DFT results

Mg₃CdSn₂O₆ in No. 6, neutral missing O atom (site 4 of 6), 24-atom supercell; HSE06+D3; mean radial shift ⟨Δr⟩ of the defect's first neighbours (negative if inward): 0.035 Å; maximum atomic displacement in the host lattice: 0.158 Å